DFT (r2SCAN) gives CaNiIO6 [P312] a site moments (Ni) of 0.85 μB.
DFT (r2SCAN) gives CaSc [P4/nmm] a site moments (Sc) of 0.25 μB.